Calculations on a sheet of InGaS2 (two layers, parallel, S over In) with PET-OMAD-S+D3(BJ) (machine-learned potential) yield an interlayer binding energy of the bilayer of 0.441 J m⁻².